First-principles data

| Crystal | Symmetry | Functional | Remark | Maximum zone-center phonon frequency (no LO-TO splitting) [cm-1] |
|---|---|---|---|---|
| rock-salt MgSe | Fm-3m | PBEsol+D3 | without LO-TO splitting | 198 |